Computed values

With PBEsol+D3, we obtain for monoclinic MgCdCuInSe4 (Cm, monoclinic) (remark: doubtful: it includes the strain energy of another functional's geometry) an energy relative to the composition-weighted average of Mg2CuInSe4 and Cd2CuInSe4 in their Cm forms of 0.596 meV/atom.